Calculated properties

When Hf4GaGeC2 (#187) is calculated with r²SCAN, the ΔEf is -0.90 eV/atom. Experiment gives CuInTe2 (I-42d) a formation enthalpy of -107.1 kJ/mol. When copper indium telluride (#31) is calculated with PET-MAD-S 1.6 (machine-learned potential), the ΔEf is -0.32 eV/atom. When ordered Ba0.5Ca0.5As (#187) is calculated with r²SCAN, the ΔEf is -1.30 eV/atom. When CuHf2P3 (#115) is calculated with PET-OMat-S (machine-learned potential), the ΔEf is -0.76 eV/atom.